Calculations on ZnCoOSe (P3m1) (using the CoZnOS cell parameters) with GGA-PBEsol yield a net moment of 0.69 μB/atom.